Calculated properties

Calculations on Ta₂Ir₃B₅ in Imm2, no. 44 with r2SCAN meta-GGA yield an energy of formation of -0.5 eV per atom.

Calculations on Ti₂Rh₃Pt₃ in Pmmm, no. 47 with r2SCAN meta-GGA yield an energy of formation of -0.9 eV per atom.

With r2SCAN meta-GGA, we obtain for ordered Rb₁.₅Na₀.₅SeO₃ in P-3m1, no. 164 an energy of formation of -1.6 eV per atom.

With r2SCAN meta-GGA, we obtain for Na₂PtH₂ in I4/mmm, no. 139 an energy of formation of -0.4 eV per atom.

With r2SCAN meta-GGA, we obtain for YHf₄Zn₅ in P4/mmm, no. 123 an energy of formation of -0.2 eV per atom.

With r²SCAN+rVV10, we obtain for PdZr₂Te₄ in C2/m, no. 12 an energy of formation of -0.9 eV per atom.

Calculations on HfZr₂Pt in P4/mmm, no. 123 with r2SCAN meta-GGA yield an energy of formation of -0.6 eV per atom.

Calculations on Sr2MnPd3As4 in P-4m2 with r2SCAN meta-GGA yield an energy of formation of -0.8 eV per atom.

With r²SCAN+rVV10, we obtain for C₆H₃ONCl₄ in P-1, no. 2 an energy of formation of -0.2 eV per atom.

With r2SCAN meta-GGA, we obtain for La2Ta2O5Se2 in I4/mmm an energy of formation of -2.8 eV per atom.

Calculations on LiNbO3-type FeScO₃ with r²SCAN+U yield an energy of formation of -2.8 eV per atom.

With r2SCAN meta-GGA, we obtain for TaAu₃ in P4/mmm, no. 123 an energy of formation of -0.1 eV per atom.